HgBeTe2 (mercury beryllium telluride) (I-42d), wavelength: 10600; crystal optics for second-harmonic generation (r²SCAN's bands, shifted to HSE06's gap); SHG walk-off angle (best PM direction, 10600 nm fundamental): 3.0 °; optical anisotropy Δn (10600 nm): 0.151; min. phase-matched λ2ω: 824 nm